r2SCAN on HSE06 geometries run on wurtzite aluminum nitride, Zr–Hf defect pair (Zr(Al)–Hf(Al)), charge 0, spin 1, about Cs symmetry, nucleus: Al with 4 N at 1.85 to 1.89 Å, 3.23 Å from the atom with the most spin, mean of 2 alike (remark: the ground state is unsure) finished: quadrupole coupling eQVzz/h of ²⁷Al = 2.46 MHz, net spin on the atom (in its Voronoi cell) = 0.009 electrons